First-principles data

| Crystal | Space group | Method | Remark | Result |
|---|---|---|---|---|
| rhombohedral Cd1 Co1 O2 | No. 166 | GGA-PBEsol | doubtful: the average over energy may be far from the value at the Fermi level itself, and can even change the other way | density of states within about 0.2 eV of the Fermi level 0.931 states/eV per atom |
| monoclinic Cu7 In1 O4 | No. 10 | GGA-PBE | doubtful: the gap is so narrow that the bands may be inverted | mean electron mass 0.20 electron masses |